When Hf2TiSe4S2 (C2/m) is calculated with vdW-DF3-opt2 (remark: doubtful: it includes the strain energy of another functional's geometry), the E_f is -1.41 eV atom⁻¹.
We ran r2SCAN on Cd3ZnSeTe3 (R3m, No. 160) and found that its E_f is -0.60 eV atom⁻¹.
When Ga3AlP2Sb2 (P3m1, No. 156) is calculated with PBEsol, the E_f is -0.22 eV atom⁻¹.
When LaCu (R-3m) is calculated with PBEsol, the E_f is -0.09 eV atom⁻¹.
We ran PBEsol on intermetallic WIr2Cu (I4/mmm, No. 139) and found that its E_f is -0.16 eV atom⁻¹.
When BeHgZnS3 (P3m1) is calculated with PBEsol, the E_f is -0.60 eV atom⁻¹.
When intermetallic Y3NbRu4 (P4/mmm, No. 123) is calculated with TM, the E_f is -0.27 eV atom⁻¹.
When SnGeSTe (Pmn2_1, No. 31) is calculated with r2SCAN (remark: doubtful: it includes the strain energy of another functional's geometry), the E_f is -0.25 eV atom⁻¹.
We ran SevenNet-l3i5 (machine-learned potential) on the nickel aluminum antimonide NiAlSb (F-43m, No. 216) and found that its E_f is -0.41 eV atom⁻¹.
When the calcium thallium oxide CaTl2O2 (R-3m, No. 166) is calculated with OFR2 (remark: doubtful: it includes the strain energy of another functional's geometry), the E_f is -1.62 eV atom⁻¹.
We ran LAK on intermetallic TiNbMo3 (R3m, No. 160) and found that its E_f is -0.12 eV atom⁻¹.
When ZnGeN2 (zinc germanium nitride) (R-3m, No. 166) is calculated with RPA@r2SCAN, the E_f is 0.10 eV atom⁻¹.
When Sc3Rh2Pt (P4/mmm) is calculated with r2SCAN, the E_f is -1.17 eV atom⁻¹.
We ran PBEsol on intermetallic CaZr2Pd2 (I4/mmm, No. 139) and found that its E_f is -0.40 eV atom⁻¹.
We ran SG4 on Ga5P4Sb (R3m, No. 160) and found that its E_f is -0.26 eV atom⁻¹.
When the palladium aluminum germanide Pd5AlGe (P4/mmm, No. 123) is calculated with SCAN (remark: doubtful: it includes the strain energy of another functional's geometry), the E_f is -0.66 eV atom⁻¹.
We ran r2SCAN+rVV10 on intermetallic Hf2Sn (Cmmm, No. 65) and found that its E_f is -0.36 eV atom⁻¹.
We ran HSE06 on Rb2KTlI4 (P2/m) and found that its E_f is -1.48 eV atom⁻¹.
We ran r2SCAN+D3(BJ) on RbAgH2Br4 (I222, No. 23) and found that its E_f is -0.88 eV atom⁻¹.
We ran PET-MAD-S 1.6 (machine-learned potential) on the potassium strontium mercury phosphide KSrHgP (F-43m, No. 216) and found that its E_f is -0.61 eV atom⁻¹.
When BaCaBi2O4I2 (Amm2, No. 38) is calculated with HSE06, the E_f is -1.88 eV atom⁻¹.
We ran PET-MAD-S 1.6 (machine-learned potential) on In2Ga2AsSb3 (P3m1, No. 156) and found that its E_f is -0.21 eV atom⁻¹.
We ran PET-OMat-S (machine-learned potential) on B4N2PAs (P3m1) and found that its E_f is -0.05 eV atom⁻¹.
When MgZnC4N4S4 (I-4, No. 82) is calculated with PBEsol, the E_f is -0.09 eV atom⁻¹.